First-principles data

At the r2SCAN meta-GGA level, AgF6Zn2 (space group P4_2/mnm, #136) shows a nearest neighbours (Zn–F) of 1.96 Å and a nearest neighbours (Ag–F) of 2.09 Å.

At the r2SCAN meta-GGA level, FO3SeY (space group P2_1/m, #11) shows a mean Bader charge (Y) of 2.36 e, a mean Bader charge (Se) of 2.11 e, a mean Bader charge (O) of -1.22 e and a mean Bader charge (F) of -0.82 e.

According to r2SCAN+rVV10, CaLa2P2 (space group P4/mbm, #127) has a states at the Fermi level per eV per atom of its element (Ca 3d) of 0.25, a states at the Fermi level per eV per atom of its element (La 5d) of 0.46, a states at the Fermi level per eV per atom of its element (La 4f) of 0.049 and a states at the Fermi level per eV per atom of its element (P 3p) of 0.051.

According to r2SCAN meta-GGA, AsGaY2 (space group Cmcm, #63) has an interband ε2 (3 eV) of 12 and an interband ε2 (5 eV) of 8.0.

According to r2SCAN meta-GGA, Ba2ZrVS6 (space group Fm-3m) has an electrons per atom (filled shells, Ba 5p) of 6.0, a band centre from the Fermi level (filled shells, Ba 5p) of -12.68 eV, an electrons per atom (filled shells, Zr 4d) of 2.8, an electrons per atom (filled shells, V 3d) of 3.6, a band centre from the Fermi level (filled shells, V 3d) of -2.78 eV and an electrons per atom (filled shells, S 3p) of 4.9.

At the r2SCAN meta-GGA level, B2CsH8Rb (space group P-3m1, #164) shows a nearest neighbours (B–H) of 1.22 Å, a nearest neighbours (Cs–H) of 2.97 Å and a nearest neighbours (Rb–H) of 2.98 Å.

According to r2SCAN meta-GGA, Mo6TiV5 (space group Immm, #71) has an interband ε2 (0.5 eV) of 75, an interband ε2 (0.75 eV) of 42, an interband ε2 (1 eV) of 28, an interband ε2 (1.25 eV) of 26, an interband ε2 (1.5 eV) of 27 and an interband ε2 (2 eV) of 27.

According to r2SCAN shifted to the HSE06 gap, Ba2CeLi2O5 (space group C2/m, #12) has a refractive index at 589 nm (at 22° from a) of 1.90, a refractive index at 589 nm (along b) of 2.00 and a refractive index at 589 nm (at 49° from c) of 2.03.

According to HSE06 hybrid DFT, Ni8RhS8 (space group Fm-3m, #225) has a calculated band gap of 0.00 eV.

According to r2SCAN meta-GGA, Ag3In2Y4 (space group C2/m, #12) has a permittivity at 633 nm (ε1) of -1.8 and a permittivity at 633 nm (ε2) of 18.

According to r2SCAN+rVV10, As2SSe2 (space group R3m, #160) has a density of 5.10 g/cm³.

At the r2SCAN+U shifted to the HSE06 gap level, Ca2InMnO5 (space group P2_1, #4) shows an onset of direct absorption at 1 per μm of 3.23 eV, a calculated onset above band gap of 0.07 eV, an onset of direct absorption at 10 per μm of 3.41 eV, a direct absorption at 589 nm of 0.00 per μm and an efficiency of an ideal solar cell 0.5 μm thick by direct absorption of 2.7 %.

According to r2SCAN meta-GGA, PdAgAu2 (space group P4/mmm) (remark: metallic, and in good metals electrons carry most of the heat) has a bulk over shear modulus of 4.50, a longitudinal sound speed of 3.56 km/s, a transverse sound speed of 1.47 km/s, a mean sound speed of 1.67 km/s, a Debye temperature of 194 K and a minimum lattice thermal conductivity of 0.55 W/(m K).

According to r2SCAN meta-GGA, AgCaCuLa (space group F-43m, #216) has a volume of 24.8 Å³ per atom.

At the r2SCAN meta-GGA level, cotunnite-type H2Sr (space group Pnma, #62) shows an electron mass (along b) of 0.50 m_e, an electron mass (along a) of 0.63 m_e and an electron mass (along c) of 0.93 m_e.

According to r2SCAN meta-GGA, MoRh3Zn2 (space group P4/mmm, #123) has a mean Bader basin volume (Mo) of 13.3 Å³, a mean Bader basin volume (Rh) of 16.0 Å³ and a mean Bader basin volume (Zn) of 10.6 Å³.